Simulation summary

* tetragonal Sr2AuAl7 (P4mm), Ni-on-Al substitution (Ni_Al) (site 1 of 5), on 1 of 28 sublattice sites: DFT (r2SCAN) unit cell dimension a 4.329 Å, length of lattice vector c 11.45 Å, average of the 5 shortest interatomic distances from the doping site 2.491 Å, ΔV/V (per-atom volumes) -1.092 %
* cubic PdAl2 (Fm-3m), Pt-on-Pd substitution (Pt_Pd), 25% Pt doping: WC (remark: doubtful) D(E) averaged from about 0.4 eV below to about 0.4 eV above E_F 0.341 states/eV per atom
* triclinic ordered MoAs1.5P0.5 (P1): DFT-PBEsol enthalpy of formation -0.34 eV atom⁻¹
* HfTiGe2O8 (Cm), neutral Ge vacancy (site 1 of 2), 36-atom cell: DFT (r2SCAN) calculated HOMO-LUMO gap 0.806 eV